Simulation summary

## Pd₃Se (Cmcm)
HSE06 results
calculated band gap: 0.00 eV